Simulation summary

Within RPBE//rev-vdW-DF2, the reaction 1/2 [Cu(iPr-amd)]2(g) + 1/4 [Al(CH3)3]2(g) → Cu(s) + 1/2 Al(iPr-amd)(CH3)2(g) + 1/2 CH3CH(CH3)NC(CH3)NC(CH3)CH3(g) + 1/2 CH4(g) (iPr-amd: N,N'-diisopropylacetamidinate) (remark: this method missed its lab check, putting depositions too far uphill) is found to have an electronic reaction energy of -1.08 eV, a reaction free energy with each gas at 1 bar (200 °C) of -1.77 eV, a reaction free energy with each gas at 1 bar (300 °C) of -1.90 eV and a reaction free energy with each gas at 1 bar (400 °C) of -2.03 eV.

Within r2SCAN+rVV10//rev-vdW-DF2, the reaction WOF4(g) + 2 Al(CH3)3(g) → W(s) + 2 Al(CH3)F2(g) + CO(g) + 3 CH4(g) (remark: this method missed its lab check, putting depositions too far uphill) is found to have an electronic reaction energy of -3.25 eV, a reaction free energy with each gas at 1 bar (200 °C) of -4.92 eV, a reaction free energy with each gas at 1 bar (300 °C) of -5.26 eV and a reaction free energy with each gas at 1 bar (400 °C) of -5.59 eV.

Within optB88-vdW//rev-vdW-DF2, the overall reaction ZrCl4(g) + (4/3) Si3H8(g) = ZrSi2(s) + 2 SiCl2(g) + (16/3) H2(g) (remark: this method missed its lab check, putting depositions too far uphill) is found to have an electronic reaction energy of 2.89 eV, a reaction free energy with each gas at 1 bar (200 °C) of 0.00 eV, a reaction free energy with each gas at 1 bar (300 °C) of -0.53 eV and a reaction free energy with each gas at 1 bar (400 °C) of -1.07 eV.

the reaction 2 Ti(C6H6)2(g) + 1/2 Si2Cl6(g) → TiSi(s) + TiCl3(g) + 2 C6H6(g) + 6 C2H2(g) was studied in optB88-vdW//rev-vdW-DF2 (remark: this method missed its lab check, putting depositions too far uphill), where its electronic reaction energy equals 12.05 eV, its reaction free energy with each gas at 1 bar (200 °C) equals 6.20 eV, its reaction free energy with each gas at 1 bar (300 °C) equals 5.09 eV and its reaction free energy with each gas at 1 bar (400 °C) equals 3.98 eV.

the balanced reaction Mo(C6H6)2(g) + 12 HCOOH(g) ⟶ Mo(s) + 18 H2(g) + 24 CO(g) was studied in rev-vdW-DF2 (remark: this method missed its lab check, putting depositions too far uphill), where its electronic reaction energy equals 28.23 eV, its reaction free energy with each gas at 1 bar (200 °C) equals 3.97 eV, its reaction free energy with each gas at 1 bar (300 °C) equals -0.10 eV and its reaction free energy with each gas at 1 bar (400 °C) equals -4.19 eV.

the reaction Ni(tmeda)Cl2(g) + CH3CH(CH3)OH(g) → Ni(s) + tmeda(g) + CH3C(CH3)O(g) + 2 HCl(g) (tmeda: tetramethylethylenediamine) was studied in RPBE//rev-vdW-DF2 (remark: this method missed its lab check, putting depositions too far uphill), where its electronic reaction energy equals 0.91 eV, its reaction free energy with each gas at 1 bar (200 °C) equals -1.03 eV, its reaction free energy with each gas at 1 bar (300 °C) equals -1.36 eV and its reaction free energy with each gas at 1 bar (400 °C) equals -1.69 eV.

Within optB88-vdW//rev-vdW-DF2, the reaction Ru(EtCp)2(g) + 31/3 O3(g) → Ru(s) + 14 CO2(g) + 6 H2(g) + 3 H2O(g) (remark: this method missed its lab check, putting depositions too far uphill) is found to have an electronic reaction energy of -75.93 eV, a reaction free energy with each gas at 1 bar (200 °C) of -83.84 eV, a reaction free energy with each gas at 1 bar (300 °C) of -85.35 eV and a reaction free energy with each gas at 1 bar (400 °C) of -86.86 eV.

the reaction Sc(MeCp)3(g) + 3 SiH2I2(g) → ScSi(s) + 3 cyclo[C(CH2)CHCHCHCH](g) + 2 SiHI3(g) + 7/2 H2(g) was studied in optB88-vdW//rev-vdW-DF2 (remark: this method missed its lab check, putting depositions too far uphill), where its electronic reaction energy equals 5.46 eV, its reaction free energy with each gas at 1 bar (200 °C) equals 2.11 eV, its reaction free energy with each gas at 1 bar (300 °C) equals 1.53 eV and its reaction free energy with each gas at 1 bar (400 °C) equals 0.95 eV.